First-principles data

formula & space group & case & functional & computed band gap [eV] \\
\hline
C$_{22}$H$_8$S$_6$ & P$\bar{1}$ & at 0.5 GPa & r2SCAN+D3(BJ) & 1.0 \\
CoNi$_3$Si$_4$V$_4$ & Pmm2 & at 4 GPa & HSE & 0.0 \\